According to PBEsol+DMFT, FeS$_2$I (C2/m) (ε$_{biax}$ = +1.5% in the (001) plane) has a largest lasting moment of a d shell in the paramagnet of 0.598 μB, a largest instantaneous moment of a d shell of 1.675 μB and a mass enhancement of the quasiparticles of 1.589.

According to DFT-PBEsol, MgNbO$_3$ (Cmcm) has a formation energy of -2.60 eV per atom.